Calculated properties

Task: estimate the hybrid DFT (HSE06) result for S on As's site next to a vacancy of Ga in zinc-blende GaAs [F-43m] (charge -1, spin 1/2, about Cs symmetry, nucleus: As with 3 Ga at 2.43 to 2.47 Å, with the most spin, mean of 2 alike).
Answer: quadrupole coupling eQVzz/h of ⁷⁵As 49.5 MHz, field-gradient asymmetry η 0.41, net spin on the atom (in its Voronoi cell) 0.271 electrons, net s spin on the atom (in its PAW sphere) 0.019 electrons and net p spin on the atom (in its PAW sphere) 0.136 electrons